Calculated properties

DFT-r2SCAN predicts that CeRh2Au (space group Fm-3m, cubic) has a crystal density of 12.70 g/cc, an E_compound − E_competing phases of 143 meV per atom, a cohesive energy (E_coh) of 5.12 eV/atom and an electronic density of states at the Fermi level N(EF) of 0.56 per eV per atom.
DFT-r2SCAN gives the (111) surface plane of CuAu3 (space group Pm-3m, cubic) an electron work function of 5.06 eV.
DFT-r2SCAN gives Na4F3 (space group R-3m, rhombohedral) a B0 of 34 GPa.
DFT-HSE06 predicts that MgMo2O7 (space group P2_1/c, monoclinic) has a magnetic moment of 0.00 Bohr magnetons per atom.
HSE06+D3 predicts that Ag2HgGeTe3S (space group Cm) has a calculated direct band gap of 0.79 eV, a calculated Eg^SOC of 0.61 eV, a crystal density of 6.70 g/cc and an E_compound − E_competing phases of 55 meV per atom.
r2SCAN+U gives the (011) surface plane of Mn2O(BO3) (space group P2_1/c, monoclinic) (on: cation) a cation-site CO adsorption energy of -0.39 eV.
the study of adsorption in HSE06+D4 (starting from r2SCAN's structures) gives the (100) surface plane of bunsenite (NiO) (slab: large) an OH adsorption energy (HSE06+D4) of 1.83 eV.
r2SCAN, against HSE06's band edges gives a substitutional copper impurity at the aluminum site in Ag2Al2SeS3 (space group C2, monoclinic) an acceptor ionization energy ΔEA from the valence band edge of 1.11 eV and an energy separation between the deepest defect level and the nearest band edge of 1.11 eV.
DFT-r2SCAN predicts that the (210) surface of Hg2SeS (space group P-4m2) has a surface energy γ of 0.19 J/m2.
r2SCAN+rVV10 predicts that NaGdGeO4 (space group Pnma) has a volume per atom of 14.1 Å3/atom.
r2SCAN+rVV10 gives Sc3SiS2 (space group Immm, orthorhombic) an E_form of -1.73 eV/atom.
DFT-HSE06 predicts that Y16Hf15TiO56 (space group R-3m) has a calculated VBM–CBM gap of 4.76 eV.